crystal & symmetry & system & method & remark & result \\
\hline
Pd$_6$Au$_5$Al (001) & Immm, no. 71 & 18.7 Å film & BEEF-vdW & doubtful: it includes the strain energy of another functional's geometry & E$_{surf}$ 1.03 J/m^2 \\
CaAu2Zn5 & Immm & neutral Au-on-Zn antisite (10-fold site), 24-atom cell & PBEsol & - & average nearest-neighbor outward relaxation at the defect site 0.024 Å; maximum change in position of a host atom 0.150 Å \\